Benchmark for Y5Ir4Ge10 (P4/mbm)

Band gap. Calculations give 0.00 eV with r2SCAN. Experiment gives 0 eV (tP38 (Co4Sc5Si10 type), a metal, no gap).